Calculated properties

Crystal, Symmetry, Method, PBEsol ⟨F⟩ of Zn [N/m]
Ir2ZnAl, P4/mmm, "PBEsol, harmonic", 165